First-principles data

Q: What does LDA give for CdSn3O4 [Amm2]?
A: The DOS near E_F (about ±0.2 eV) is 0.085 states/eV per atom.